We ran r2SCAN+rVV10 on a rearranged form of bare β-Si3N4(0001), after replacing 4.0 N per nm² by 3 Br each (1.50 nm² cell) (remark: a rebuilt layer, which a real surface needn't reach) and found that its n_bb,broken per simulation cell is 5.
We ran r2SCAN+rVV10 on AlN(10-10) from a bare start, with 4.3 N per nm² substituted, each by 3 F (0.93 nm^2 surface supercell) (remark: a rebuilt layer, which a real surface needn't reach) and found that its n_bb,broken per simulation cell is 2.